{"formula": "PtNb2S4Se2", "sg": "C2/m", "case": "(010) biaxial strain, ε_∥ = +2.4%, ε_⊥ = 0", "xc": "HSE06+D3(BJ)", "calculated bandgap energy [eV]": 0.00}
{"formula": "CdBe4S3Te2", "sg": "Imm2", "case": "shear strain of +3.38% between the [001] and [100] directions", "xc": "hybrid DFT (HSE06)", "mean distance to the closest neighbouring atom [Å]": 2.239, "min. Cd–1NN distance [Å]": 2.526, "d_max from Cd to its first coordination shell [Å]": 2.779}
{"formula": "Au2In2Sb", "sg": "P3m1", "xc": "DFT (r2SCAN)", "average volume per atom [A^3/atom]": 24.5}
{"formula": "TiVPd10", "sg": "C2/m", "xc": "PET-OMat-S (machine-learned potential)", "G_H [GPa]": 67.11, "Hill-averaged Young's modulus [GPa]": 177.5, "Voigt-Reuss-Hill Poisson ratio ν_VRH": 0.323, "longitudinal wave speed c_L in a polycrystal [km/s]": 4.893, "transverse sound velocity v_t of the polycrystalline aggregate [km/s]": 2.504, "Θ_D (elastic) [K]": 338.3}
{"formula": "MoAsP", "sg": "Pca21", "xc": "DFT (r2SCAN)", "density of states N(E) averaged over approximately E_F ± 0.4 eV [states/eV per atom]": 0.223}
{"formula": "C11H20N2O3", "sg": "P1", "case": "at 4 GPa", "xc": "optB88-vdW", "calculated bandgap energy [eV]": 4.85}
{"formula": "BTe3O3F15", "sg": "P6_3/m", "case": "+3% (0001) biaxial strain", "xc": "DFT (r2SCAN)", "calculated bandgap energy [eV]": 5.29}
{"formula": "UPt2In", "sg": "I4/mmm", "xc": "hybrid DFT (HSE06)", "net magnetization [μB per atom]": 0.00}
{"formula": "TaV2Ge2", "sg": "P4/mbm", "case": "+1% axial strain in the [100] direction", "xc": "DFT (PBEsol)", "average volume per atom [A^3/atom]": 14.5}
{"formula": "SrYMg4Ir2", "sg": "Amm2", "xc": "hybrid DFT (HSE06)", "ΔH_f [eV per atom]": -0.39}
{"formula": "CoNi4Al5", "sg": "P3m1", "case": "-3.6% biaxial strain in the (0001) plane, other dimensions held", "xc": "hybrid DFT (HSE06)", "calculated bandgap energy [eV]": 0.00}
{"formula": "TaNbInB", "sg": "P-3m1", "case": "fixed TaNbInC cell", "xc": "MACE-MPA-0 (machine-learned potential)", "C44 [GPa]": 85.44, "Voigt-Reuss-Hill Poisson ratio ν_VRH": 0.317, "longitudinal wave speed c_L in a polycrystal [km/s]": 5.176, "transverse sound velocity v_t of the polycrystalline aggregate [km/s]": 2.679, "Θ_D (elastic) [K]": 353.5}